When a single gas-phase pair of neutral Nb and Tl atoms (lowest electronic state found, relative to the separate atoms) is calculated with scalar-relativistic LDA (remark: not checked against measurements; lacks spin-orbit coupling, which matters here), the V(r = 1.1 Å) is 178.3 eV, the V(r = 1.2 Å) is 117.1 eV, the V(r = 1.3 Å) is 78.01 eV, the V(r = 1.4 Å) is 51.94 eV, the V(r = 1.5 Å) is 34.46 eV and the V(r = 1.6 Å) is 22.63 eV.
We ran r2SCAN-D4//ωB97X-D3(BJ) on the gas-phase dissociative ionization e⁻ + Rh(MeCp)(cod) → Rh(cod) + MeCp⁺ + 2 e⁻ (cod: 1,5-cyclooctadiene) (remark: not checked against measurements; a ground state's spin is unsure) and found that its thermochemical onset at 0 K is 11.68 eV.
We ran r2SCAN+rVV10 on initially bare TiN(100), after adsorbing 5.6 Br per nm² (0.71 nm² cell) and found that its average Bader charge, before surface modification, on surface Ti atoms that receive 1 added Br is 1.84 e, its mean Bader charge of surface Ti bonded to 1 added Br, after modification is 1.97 e, its avg. Ti-N back bond length, surface before modification, intact bonds, surface Ti with 1 added Br is 2.092 angstrom and its mean interatomic distance along intact Ti–N back bonds in the modified surface, for surface Ti binding 1 added Br is 2.149 angstrom.
We ran r2SCAN+rVV10 on wurtzite Al0.67Sc0.33N with 16.7% Y on the cation sublattice ((0001) film at +1% biaxial strain, one quasi-random Al24Sc16Y8N48 cell) and found that its theoretical density is 3.772 g/cm³, its effective polar phonon frequency (⊥ c) is 547 cm^-1 and its effective polar phonon frequency for E ∥ c is 398 cm^-1.